First-principles data

Si at the fcc Cu Σ17(410)[001] symmetric tilt grain boundary, X_Cu substitutional at the GB, distance to GB plane 2.2 Å, one X atom per 0.79 nm² / r2SCAN (remark: this method missed its lab check) / segregation energy ΔE_seg from a bulk Cu substitutional site (negative if bound) -0.06 eV